Formula & Symmetry & System & Functional & Elastic constant C13 [GPa] & Elastic constant C33 [GPa] & Elastic constant C44 [GPa] & Poisson's ratio (Hill average) & Longitudinal speed of sound in a polycrystal [km/s] & Transverse speed of sound in a polycrystal [km/s] \\
\hline
NbB₂ & P6/mmm & in the unit cell of VB₂ & r2SCAN+rVV10 & 433.7 & 929.2 & 436.1 & 0.249 & 11.46 & 6.630 \\
InAl₃O₆ & R3 & - & r2SCAN & 113.8 & 382.3 & 110.5 & 0.268 & 8.716 & 4.909 \\